{"formula": "CsHgGaTe3", "sg": "C2/c", "xc": "r2SCAN", "magnetic moment per atom [μ_B/atom]": 0.00}
{"formula": "Sc2Al5Si", "sg": "P4/mmm, tetragonal", "case": "spin-orbit: if heavy", "xc": "r2SCAN", "electrical resistivity of a square nanowire 8 nm wide at room temperature (r2SCAN, with any SOC correction) [μΩ-cm]": 29.5, "phonon-limited resistivity–density product at room temperature [μΩ cm g/cm³]": 41.1}
{"formula": "La2BiTe3", "sg": "P-4m2, tetragonal", "case": "(111) face", "xc": "r2SCAN+rVV10", "work function φ [eV]": 4.08}
{"formula": "Mg4HgCd2ZnSb16", "sg": "I222", "xc": "r2SCAN+rVV10", "calculated density [g cm⁻³]": 5.73, "ΔE vs. competing phases [meV atom⁻¹]": 47, "cohesive energy [eV atom⁻¹]": 2.49}
{"formula": "Ba4Sr7GaSb9", "sg": "Iba2, orthorhombic", "xc": "r2SCAN+rVV10", "incompressibility [GPa]": 30}
{"formula": "AuScO2", "sg": "R-3m, rhombohedral", "case": "temperature: 300", "xc": "Boltzmann equation in r2SCAN", "BTE-calculated mean phonon thermal conductivity κ_ph at room temperature using the r²SCAN functional [W/m·K]": 17.55, "κ_lat along the lowest-conductivity axis (T = 300 K, BTE, r²SCAN) [W/m·K]": 15.52, "κ_L anisotropy (max/min) at room temperature from the r²SCAN phonon BTE": 1.39, "mean phonon Γ/ω at room temperature (r2SCAN BTE) [%]": 1.60, "wave-like tunneling fraction of the lattice thermal conductivity at room temperature from the Boltzmann transport equation with r2SCAN [%]": 0.82}
{"formula": "Sr3Pd2Cu", "sg": "P-3m1, trigonal", "xc": "r2SCAN", "plasma frequency anisotropy ω_p,mid/ω_p,max along the principal axes": 1, "solar absorptivity of a planar surface [%]": 44, "light transmittance τ_v of a layer of thickness 10 nm under daylight illumination [%]": 35, "quasi-static Q_LSPR (−ε_1/ε_2) at 633 nm": 0.39, "reflectance at 633 nm [%]": 58, "ΔR between polarizations at 633 nm [points]": 0}
{"formula": "Th2Te3", "sg": "Pnma, orthorhombic", "case": "start: r²SCAN", "xc": "G0W0@r2SCAN", "hot-electron lifetime at 2 eV (G0W0) [fs]": 2.6, "inelastic mean free path (IMFP) of 2 eV electrons from G₀W₀ [nm]": 0.1, "τ_h at 2 eV (G₀W₀) [fs]": 12.8, "G0W0 hole inelastic mean free path at 2 eV [nm]": 2.5, "inelastic mean free path (IMFP) of 5 eV electrons from G₀W₀ [nm]": 0.4}